{"formula": "MgIn2GaSn2", "sg": "Ibam, no. 72", "xc": "r2SCAN meta-GGA", "ρλ along the worst axis [×10⁻¹⁶ Ω m²]": 27.5}
{"formula": "Mg2Ir", "sg": "I4/mcm, no. 140", "xc": "r2SCAN meta-GGA", "Ir-5d N(E_F) per eV per Ir atom": 0.60}